Computed values

| crystal | space group | theory | calculated minimum direct energy gap [eV] | calculated energy gap including spin-orbit interaction [eV] | calculated lowest direct energy gap with spin–orbit effects [eV] |
|---|---|---|---|---|---|
| LiBiW2O8 | P2/c, No. 13 | HSE06 hybrid DFT | 3.43 | 2.89 | 3.06 |